Calculated properties

At the r2SCAN level, Hf3TiSb2P2 (space group P3m1) shows a 5d-projected local density of states at the Fermi level per eV per hafnium atom of 0.42, a 3d-projected local density of states at the Fermi level per eV per titanium atom of 0.54, a 5s-projected local density of states at the Fermi level per eV per antimony atom of 0.006, a 5p-projected local density of states at the Fermi level per eV per antimony atom of 0.043 and a 3p-projected local density of states at the Fermi level per eV per phosphorus atom of 0.023. According to r2SCAN, La₈Pt₅Au (space group I4̄) has a 5d orbital population per La atom (occupied states) of 2.1, an EF-referenced center of mass of the occupied La 5d partial DOS of -2.43 eV, a 4f orbital population per La atom (occupied states) of 0.2, an EF-referenced center of mass of the occupied La 4f partial DOS of -2.36 eV, a 5d orbital population per Pt atom (occupied states) of 8.9 and an EF-referenced center of mass of the occupied Pt 5d partial DOS of -3.64 eV.